Computed values

Formula, Space group, Method, Hole effective mass m_h* harmonically averaged over directions [m_0]
LaTeF, P4/nmm, SOGGA, 0.364